Calculated properties

[DFT (r2SCAN)] Rb2KCrH6 (space group Fm-3m, cubic): mean spins with what they induce (Cr) = 3 μB